Ca4Au3Sb (I4/mmm, tetragonal); BEEF-vdW (remark: doubtful); density of states within about 0.4 eV of the Fermi level 0.465 states/eV per atom
TaWN (P31m, trigonal), neutral nitrogen vacancy (site 1 of 2), 27-site supercell; DFT (r2SCAN); density of states within about 0.4 eV of the Fermi level 0.459 states/eV per atom
In8N3As5 (I-4m2, tetragonal), tellurium at the arsenic position (site 2 of 2), substitution level 1/10; HSEsol; density of states within about 0.4 eV of the Fermi level 0.074 states/eV per atom
LaPt2Ag3 (P6/mmm, hexagonal), strontium at the lanthanum position, substitution level 1/6; DFT (r2SCAN); density of states within about 0.4 eV of the Fermi level 0.312 states/eV per atom
double perovskite Ba2CdReO6, lutetium at the barium position, substitution level 1/8; DFT (r2SCAN); density of states within about 0.4 eV of the Fermi level 0.333 states/eV per atom; spin polarisation near the Fermi level 96.25 %; net spin moment of the cell 5 μB; largest spin moment on one atom 0.675 μB
TaWMo14 (P4/mmm, tetragonal), neutral tantalum-on-molybdenum antisite (site 2 of 5), 32-site supercell; r²SCAN+SOC; density of states within about 0.4 eV of the Fermi level 0.503 states/eV per atom
TiPdZn2 (F-43m), Ag substituting for Pd, 1 in 8; HSEsol; density of states within about 0.4 eV of the Fermi level 0.304 states/eV per atom
YPtPdIn (P63mc), neutral Pd vacancy, 32-atom cell; vdW-DF3-opt1; density of states within about 0.4 eV of the Fermi level 0.551 states/eV per atom
Mn7As2P2 (Amm2, orthorhombic); DFT (r2SCAN); density of states within about 0.4 eV of the Fermi level 0.509 states/eV per atom; spin polarisation near the Fermi level -14.64 %; largest spin moment on one atom 4.019 μB; energy of mixing from Mn7P4 and Mn7As4 in the P-6m2 structure 41.96 meV/atom
Au4In4Sn3Sb (P1, triclinic); mBEEF; density of states within about 0.4 eV of the Fermi level 0.365 states/eV per atom
YPd2Al (P63/mmc, hexagonal), cadmium at the aluminum position, substitution level 1/8; hybrid DFT (HSE06); density of states within about 0.4 eV of the Fermi level 0.465 states/eV per atom
Ti2Co3Si (P63/mmc, hexagonal); SOGGA; density of states within about 0.4 eV of the Fermi level 1.084 states/eV per atom
Fe25Ir2 (Immm, orthorhombic), small pair separation; DFT (PBEsol) (remark: doubtful); density of states within about 0.4 eV of the Fermi level 1.387 states/eV per atom; spin polarisation near the Fermi level -0.51 %; net spin moment of the cell 4.284 μB; largest spin moment on one atom 1.634 μB
Ca2Ru3CoGe4 (P-4m2, tetragonal), osmium at the ruthenium position (site 1 of 3), substitution level 1/9; HSE12s; density of states within about 0.4 eV of the Fermi level 0.337 states/eV per atom
beta1-Cu3Al (Fm-3m, cubic), tungsten at the copper position (next to 4 Al and 4 Cu), substitution level 1/24; hybrid DFT (HSE06); density of states within about 0.4 eV of the Fermi level 0.275 states/eV per atom
HfZr2MoN4 (P3m1); optB88-vdW; density of states within about 0.4 eV of the Fermi level 0.522 states/eV per atom